Task: estimate the r2SCAN result for BeAlAsTe (space group R3m).
Answer: magnetic moment 0.00 Bohr magnetons per atom

Q: What does r2SCAN give for Ni4SiB (space group Pm)?
A: The magnetic moment is 0.00 Bohr magnetons per atom.

Q: What does r2SCAN give for LaAlTeO<sub>6</sub> (space group P-6c2)?
A: The magnetic moment is 0.00 Bohr magnetons per atom.

Q: What does r2SCAN give for HfTaCN (space group R-3m)?
A: The magnetic moment is 0.00 Bohr magnetons per atom.

Task: estimate the r2SCAN result for HoNi2Si2 (space group I4/mmm) (remark: 4f moments left out).
Answer: magnetic moment 0.00 Bohr magnetons per atom

Q: What does r2SCAN give for Sr<sub>6</sub>La<sub>3</sub>Ga<sub>2</sub>GeV<sub>6</sub>O<sub>27</sub> (space group P-31m) (remark: the magnetic order is undecided)?
A: The magnetic moment is 0.16 Bohr magnetons per atom.

Task: estimate the r2SCAN+rVV10 result for Sr2Ca4SnGeS8 (space group Cm).
Answer: magnetic moment 0.00 Bohr magnetons per atom

Task: estimate the r2SCAN+U result for ordered Hf<sub>0.25</sub>Ti<sub>0.75</sub>O<sub>2</sub> (space group P-4m2).
Answer: magnetic moment 0.00 Bohr magnetons per atom

Q: What does r2SCAN+U give for Mg2FeGaAl2O8 (space group C2221)?
A: The magnetic moment is 0.00 Bohr magnetons per atom.

Q: What does r2SCAN give for K<sub>2</sub>SiS<sub>4</sub> (space group C2)?
A: The magnetic moment is 0.00 Bohr magnetons per atom.

Task: estimate the HSE06+D3 result for ordered Cd<sub>0.8</sub>Zn<sub>0.2</sub>Te (space group R3m).
Answer: magnetic moment 0.00 Bohr magnetons per atom

Task: estimate the r2SCAN result for the scandium chromium niobium oxide ScCr<sub>2</sub>Nb<sub>3</sub>O<sub>12</sub> (space group P2/c).
Answer: magnetic moment 0.00 Bohr magnetons per atom

Q: What does HSE06 give for the yttrium molybdenum oxide Y<sub>2</sub>MoO<sub>6</sub> (space group Ccce)?
A: The magnetic moment is 0.00 Bohr magnetons per atom.

Task: estimate the r2SCAN result for the Y-Pa-Ru compound Y<sub>2</sub>PaRu<sub>2</sub> (space group Immm).
Answer: magnetic moment 0.00 Bohr magnetons per atom

Q: What does r2SCAN give for O'3-NaNiO2 (space group C2/m) (remark: the magnetic order is undecided)?
A: The magnetic moment is 0.25 Bohr magnetons per atom.

Q: What does r2SCAN give for zinc blende magnesium selenide?
A: The magnetic moment is 0.00 Bohr magnetons per atom.

Q: What does r2SCANh give for double perovskite Tl<sub>2</sub>NiMnO<sub>6</sub>?
A: The magnetic moment is 0.50 Bohr magnetons per atom.

Task: estimate the r2SCAN result for HfIrSn (space group P-62m).
Answer: magnetic moment 0.00 Bohr magnetons per atom

Task: estimate the r2SCAN result for BaLaScTaO6 (space group F-43m).
Answer: magnetic moment 0.00 Bohr magnetons per atom

Task: estimate the HSE06 result for Be<sub>5</sub>Si<sub>2</sub>N<sub>6</sub> (space group C2/c).
Answer: magnetic moment 0.00 Bohr magnetons per atom

Task: estimate the PBE0 result for CsReO4 (space group Cmc21).
Answer: magnetic moment 0.00 Bohr magnetons per atom

Q: What does r2SCAN+U give for Ti<sub>2</sub>Sb<sub>2</sub>O<sub>7</sub> (space group P2<sub>1</sub>)?
A: The magnetic moment is 0.00 Bohr magnetons per atom.

Task: estimate the r2SCAN+rVV10 result for the lithium vanadium molybdenum oxide LiVMoO<sub>6</sub> (space group R3).
Answer: magnetic moment 0.00 Bohr magnetons per atom

Q: What does HSE06 give for Bi<sub>2</sub>ZnO<sub>2</sub>F<sub>4</sub> (space group P2<sub>1</sub>/c)?
A: The magnetic moment is 0.00 Bohr magnetons per atom.

Task: estimate the r2SCAN result for gamma-lithium nitride.
Answer: magnetic moment 0.00 Bohr magnetons per atom

Q: What does r2SCAN give for the Mn-Co compound MnCo<sub>4</sub> (space group I4/mmm)?
A: The magnetic moment is 2.20 Bohr magnetons per atom.

Q: What does HSE06+D3 give for Ga<sub>2</sub>As<sub>2</sub>HBr (space group P3m1)?
A: The magnetic moment is 0.00 Bohr magnetons per atom.

Task: estimate the r2SCAN+rVV10 result for rubidium indium diselenide (space group I4/mcm).
Answer: magnetic moment 0.00 Bohr magnetons per atom

Task: estimate the r2SCAN+rVV10 result for Cs<sub>4</sub>TeI<sub>2</sub> (space group I4/mmm).
Answer: magnetic moment 0.00 Bohr magnetons per atom

Q: What does r2SCAN give for Li4CuAlSi2 (space group P-4m2)?
A: The magnetic moment is 0.00 Bohr magnetons per atom.

Task: estimate the r2SCAN+rVV10 result for Tl<sub>2</sub>GeTe<sub>3</sub> (space group P2<sub>1</sub>/c).
Answer: magnetic moment 0.00 Bohr magnetons per atom

Q: What does r2SCAN give for ZnBeSi<sub>2</sub>N<sub>4</sub> (space group I-4)?
A: The magnetic moment is 0.00 Bohr magnetons per atom.